{"compound": "ZrSn₂S₅Se", "space_group": "P3m1, no. 156", "system": "-0.8% equibiaxial strain in (0001)", "method": "SCAN+rVV10", "volume [Å³/atom]": 23}